First-principles data

At the r²SCAN+rVV10 level, NaLiMg2As2 (P4/nmm) shows a magnetization M of 0.0 μB per atom.